At the RPBE on rescaled rev-vdW-DF2 geometries level, a layer of F adatoms on Mo(111) (9.7 F/nm²) (remark: the same calculation in rev-vdW-DF2 missed its lab check on pure metals) shows a mean adsorption energy per F atom, F taken from gaseous HF minus ½ H2, negative if exothermic of -1.14 eV.